Calculated properties

2H-CuAlO2 [P63/mmc], -3.6% biaxial strain in the (0001) plane, other dimensions held
functional: rigid-ion Morse (force field)
ΔE vs. the undeformed cell: 34.59 meV/atom
mean in-plane normal stress in the tension-positive convention: -16.99 GPa

high quartz (SiO₂), under biaxial strain of +0.5% in the (0001) plane
functional: PET-OMat-S (machine-learned potential)
ΔE vs. the undeformed cell: 0.321 meV/atom
mean in-plane normal stress in the tension-positive convention: 0.737 GPa

Si₃C₅ [P4̄3m], under biaxial strain of -2.25% in the (001) plane, other dimensions fixed
functional: Tersoff (force field)
ΔE vs. the undeformed cell: 216.7 meV/atom
mean in-plane normal stress in the tension-positive convention: -151.0 GPa

CoNiGeSi [Pmc21], +5.4% shear strain between [001] and [100]
functional: PET-OMAD-S (machine-learned potential)
ΔE vs. the undeformed cell: 14.99 meV/atom
stress in shear: 7.256 GPa

MoReS2Te2 [Imm2], +2.4% biaxial strain in the (001) plane
functional: GGA-PBEsol
ΔE vs. the undeformed cell: 5.109 meV/atom
mean in-plane normal stress in the tension-positive convention: 1.147 GPa

Pb6SeTe5 [P2/m], +3% shear strain between [100] and [001]
functional: PET-MAD-S 1.6 (machine-learned potential)
ΔE vs. the undeformed cell: 3.513 meV/atom
stress in shear: 1.109 GPa

HgZnSTe [Pmm2], under biaxial strain of +1.6% in the (001) plane, other dimensions fixed
functional: GGA-PBE
ΔE vs. the undeformed cell: 4.069 meV/atom
mean in-plane normal stress in the tension-positive convention: 1.492 GPa

GaBP₂ [R3m], under biaxial strain of -4.5% in the (0001) plane, other dimensions fixed
functional: GGA-PBEsol
ΔE vs. the undeformed cell: 56.23 meV/atom
mean in-plane normal stress in the tension-positive convention: -13.22 GPa

La₄Rh₃ [I4̄3d], under biaxial strain of +1.5% in the (110) plane, other dimensions fixed
functional: MACE-MPA-0 (machine-learned potential)
ΔE vs. the undeformed cell: 4.921 meV/atom
mean in-plane normal stress in the tension-positive convention: 1.922 GPa

Re₃B [Cmcm], under biaxial strain of -1.5% in the (001) plane
functional: CHGNet 0.3.0 (machine-learned potential)
ΔE vs. the undeformed cell: 3.293 meV/atom
mean in-plane normal stress in the tension-positive convention: -2.883 GPa

Ga₃AlO₆ [R3], under biaxial strain of +1.6% in the (0001) plane, other dimensions fixed
functional: r²SCAN
remark: doubtful
ΔE vs. the undeformed cell: 9.321 meV/atom

Cu₂InGaO₄ [P3̄m1], applied [11̄00]–[0001] shear of +1.12%
functional: SevenNet-l3i5 (machine-learned potential)
ΔE vs. the undeformed cell: 0.134 meV/atom
stress in shear: 0.299 GPa